Calculated properties

Within r2SCAN+rVV10, KEuGeS4 [P21, no. 4] is found to have a bulk over shear modulus of 1.85, a longitudinal sound speed of 3.40 km/s, a transverse sound speed of 1.91 km/s, a mean sound speed of 2.12 km/s, a Debye temperature of 214 K and a minimum lattice thermal conductivity of 0.46 W/(m K).
LaB2C2 [P4/mbm, no. 127] was studied in DFT-r2SCAN, where its plasma frequency equals 4.71 eV, its rms Fermi velocity equals 7.42 ×10⁵ m/s, its resistivity times mean free path equals 17.3 ×10⁻¹⁶ Ω m², its lowest plasma frequency equals 3.59 eV, its highest plasma frequency equals 5.18 eV and its resistivity times mean free path along best axis equals 14.6 ×10⁻¹⁶ Ω m².
BaYPt2P2 [P-3m1, no. 164] was studied in DFT-r2SCAN, where its mean Bader charge (Ba) equals 1.32 e, its mean Bader charge (Y) equals 1.90 e, its mean Bader charge (Pt) equals -0.94 e and its mean Bader charge (P) equals -0.68 e.
Li4Pt2AlGe [P-4m2, no. 115] was studied in DFT-r2SCAN, where its electrons per atom (filled shells, Pt 5d) equals 9.2, its band centre from the Fermi level (filled shells, Pt 5d) equals -3.57 eV, its electrons per atom (filled shells, Al 3p) equals 2.5, its band centre from the Fermi level (filled shells, Al 3p) equals -2.93 eV, its electrons per atom (filled shells, Ge 4s) equals 1.5 and its band centre from the Fermi level (filled shells, Ge 4s) equals -9.11 eV.
NdPt2Ge2 [P4/nmm, no. 129] was studied in DFT-r2SCAN, where its states at Fermi level with spin-orbit coupling equals 0.49 per eV per atom.
Within DFT-r2SCAN, Nb5Rh [Cmmm, no. 65] is found to have a unscreened plasma energy of free electrons of 5.79 eV, a least unscreened plasma energy over polarisations of 5.50 eV, a lowest plasmon of 10.93 eV, a plasmonic quality −ε1/ε2 at 633 nm of 0.55, a sunlight absorbed by an opaque piece of 30 % and a daylight through a 10 nm film of 17 %.
Within DFT-r2SCAN, Sr2In4Ga3Al [P-4m2, no. 115] is found to have an interband ε2 (0.5 eV) of 47, an interband ε2 (0.75 eV) of 23, an interband ε2 (1 eV) of 19, an interband ε2 (1.25 eV) of 22, an interband ε2 (1.5 eV) of 28 and an interband ε2 (2 eV) of 30.
Within DFT-r2SCAN, CsGa2P5O16 [Pc, no. 7] is found to have an electrons per atom (filled shells, P 3p) of 1.1, a band centre from the valence band top (filled shells, P 3p) of -5.69 eV, an electrons per atom (filled shells, O 2p) of 5.0 and a band centre from the valence band top (filled shells, O 2p) of -3.02 eV.
Within DFT-r2SCAN, gamma-CuTi-type ZrAg is found to have an electrons per atom (filled shells, Zr 4d) of 3.1, a band centre from the Fermi level (filled shells, Zr 4d) of -1.44 eV, an electrons per atom (filled shells, Ag 4d) of 9.8 and a band centre from the Fermi level (filled shells, Ag 4d) of -4.99 eV.
YMgNi [Pmma, no. 51] was studied in DFT-r2SCAN, where its unscreened plasma energy of free electrons equals 3.10 eV, its least unscreened plasma energy over polarisations equals 2.30 eV, its lowest plasmon equals 12.54 eV, its plasmonic quality −ε1/ε2 at 633 nm equals 0.32, its sunlight absorbed by an opaque piece equals 36 % and its daylight through a 10 nm film equals 27 %.
SrAg3Ge [I4mm, no. 107] was studied in DFT-r2SCAN, where its density equals 7.10 g/cm³.
Within r2SCAN+rVV10, Ge2AsTe4 [C2/m, no. 12] is found to have a shear modulus of 20.2 GPa, a Young's modulus of 52.7 GPa, a Poisson ratio of 0.30, a density of 6.20 g/cm³, a hydrostatic bulk modulus of 43.8 GPa and a universal anisotropy index of 0.53.
Within DFT-r2SCAN, CaBiSbO6 [P-31c, no. 163] is found to have a mean electron mass of 0.49 m_e.
PdIn2Sn2 [I41/amd, no. 141] was studied in DFT-r2SCAN, where its permittivity at 633 nm (ε1) equals -21 and its permittivity at 633 nm (ε2) equals 30.
Within r2SCAN+U, Ba2CuF6 [C2/m] is found to have a mean Bader basin volume (Ba) of 22.1 Å³, a mean Bader basin volume (Cu) of 8.9 Å³ and a mean Bader basin volume (F) of 13.0 Å³.
Within DFT-r2SCAN, Mn2CoGa [Imm2, no. 44] is found to have a shear modulus of 77.5 GPa, a Young's modulus of 190 GPa, a Poisson ratio of 0.23, a density of 7.56 g/cm³, a hydrostatic bulk modulus of 115 GPa and a universal anisotropy index of 2.0.